crystal & symmetry & functional & result \\
\hline
simmonsite (Na₂LiAlF₆) & - & r2SCAN & mean Bader effective charge Q_B of Na 0.91 e; mean Bader effective charge Q_B of Li 0.92 e; mean Bader effective charge Q_B of Al 2.63 e; mean Bader effective charge Q_B of F -0.90 e \\
CsNaCeCl₆ & P3̄1c, no. 163 & r²SCAN+rVV10 & mean Bader effective charge Q_B of Cs 0.90 e; mean Bader effective charge Q_B of Na 0.88 e; mean Bader effective charge Q_B of Ce 2.22 e; mean Bader effective charge Q_B of Cl -0.67 e \\
Na₆Au₂O & Fm3̄m, no. 225 & r2SCAN & mean Bader effective charge Q_B of Na 0.78 e; mean Bader effective charge Q_B of Au -1.35 e; mean Bader effective charge Q_B of O -1.56 e \\
SrMn₄Sb₁₂ & Im3̄, no. 204 & r2SCAN & mean Bader effective charge Q_B of Sr 1.41 e; mean Bader effective charge Q_B of Mn 0.59 e; mean Bader effective charge Q_B of Sb -0.31 e \\
KNaFe₂Cl₆ & C2/c, no. 15 & r²SCAN+U+rVV10 & mean Bader effective charge Q_B of K 0.87 e; mean Bader effective charge Q_B of Na 0.88 e; mean Bader effective charge Q_B of Fe 1.33 e; mean Bader effective charge Q_B of Cl -0.74 e \\
MgAl2SiN4 & I-42m & r2SCAN & mean Bader effective charge Q_B of Mg 1.69 e; mean Bader effective charge Q_B of Al 2.48 e; mean Bader effective charge Q_B of Si 3.15 e; mean Bader effective charge Q_B of N -2.45 e \\
Nb₁₀Ge₇ & P3̄m1, no. 164 & r2SCAN & mean Bader effective charge Q_B of Nb 0.83 e; mean Bader effective charge Q_B of Ge -1.19 e \\
Ce₂(C₃H₂O₆)₃·6H₂O & R32, no. 155 & r²SCAN+rVV10 & mean Bader effective charge Q_B of Ce 2.32 e; mean Bader effective charge Q_B of H 0.65 e; mean Bader effective charge Q_B of C 1.55 e; mean Bader effective charge Q_B of O -1.26 e \\
Y₃Ag₃TeS₈ & R3̄m, no. 166 & r2SCAN & mean Bader effective charge Q_B of Ag 0.51 e; mean Bader effective charge Q_B of Y 2.02 e; mean Bader effective charge Q_B of Te 1.31 e; mean Bader effective charge Q_B of S -1.11 e \\
Ca5MnPb3 & P63/mcm & r2SCAN & mean Bader effective charge Q_B of Ca 1.30 e; mean Bader effective charge Q_B of Mn -0.22 e; mean Bader effective charge Q_B of Pb -2.09 e \\
La₄GeSe₃ & I4/mmm, no. 139 & r²SCAN+rVV10 & mean Bader effective charge Q_B of La 1.57 e; mean Bader effective charge Q_B of Ge -1.88 e; mean Bader effective charge Q_B of Se -1.46 e \\
La₂Ag₂Zn₃ & C2/m, no. 12 & r2SCAN & mean Bader effective charge Q_B of La 1.31 e; mean Bader effective charge Q_B of Ag -0.80 e; mean Bader effective charge Q_B of Zn -0.34 e \\
Ni₂Cu₂Zn₇ & Imm2, no. 44 & r2SCAN & mean Bader effective charge Q_B of Ni -0.40 e; mean Bader effective charge Q_B of Cu -0.19 e; mean Bader effective charge Q_B of Zn 0.17 e \\
Ag2PdBr4 & Cmce & r²SCAN+rVV10 & mean Bader effective charge Q_B of Ag 0.53 e; mean Bader effective charge Q_B of Pd 0.48 e; mean Bader effective charge Q_B of Br -0.38 e \\
TiPd₃Be₂ & P4/mmm, no. 123 & r2SCAN & mean Bader effective charge Q_B of Ti 1.27 e; mean Bader effective charge Q_B of Pd -1.44 e; mean Bader effective charge Q_B of Be 1.52 e \\
Cs3Rb4AgF8 & C2/m & r2SCAN & mean Bader effective charge Q_B of Cs 0.89 e; mean Bader effective charge Q_B of Rb 0.89 e; mean Bader effective charge Q_B of Ag 0.73 e; mean Bader effective charge Q_B of F -0.87 e \\
Ba₆P₂NS & P2₁/c, no. 14 & r²SCAN+rVV10 & mean Bader effective charge Q_B of Ba 1.20 e; mean Bader effective charge Q_B of P -1.93 e; mean Bader effective charge Q_B of N -1.86 e; mean Bader effective charge Q_B of S -1.50 e \\
Au(SeH)Se & C2/m & r²SCAN+rVV10 & mean Bader effective charge Q_B of Au 0.15 e; mean Bader effective charge Q_B of H 0.01 e; mean Bader effective charge Q_B of Se -0.08 e \\
KLi₂AcSb₂ & P3̄m1, no. 164 & r²SCAN+rVV10 & mean Bader effective charge Q_B of K 0.74 e; mean Bader effective charge Q_B of Li 0.86 e; mean Bader effective charge Q_B of Ac 1.74 e; mean Bader effective charge Q_B of Sb -2.10 e \\
La₂Rh₃IrSi₄ & P4̄m2, no. 115 & r2SCAN & mean Bader effective charge Q_B of La 1.59 e; mean Bader effective charge Q_B of Rh -1.17 e; mean Bader effective charge Q_B of Ir -1.48 e; mean Bader effective charge Q_B of Si 0.46 e \\
Y₂Co₃Ru & P6₃/mmc, no. 194 & r2SCAN & mean Bader effective charge Q_B of Y 1.49 e; mean Bader effective charge Q_B of Co -0.58 e; mean Bader effective charge Q_B of Ru -1.25 e \\
CuSBr & P-3m1 & r²SCAN+rVV10 & mean Bader effective charge Q_B of Cu 0.72 e; mean Bader effective charge Q_B of S -0.28 e; mean Bader effective charge Q_B of Br -0.44 e \\
Ag₃Rh(PO₄)₂ & C2/m, no. 12 & r2SCAN & mean Bader effective charge Q_B of Ag 0.72 e; mean Bader effective charge Q_B of Rh 1.54 e; mean Bader effective charge Q_B of P 3.85 e; mean Bader effective charge Q_B of O -1.42 e \\
Sc3Mg2Ag4 & P-3m1 & r2SCAN & mean Bader effective charge Q_B of Sc 1.36 e; mean Bader effective charge Q_B of Mg 1.46 e; mean Bader effective charge Q_B of Ag -1.75 e \\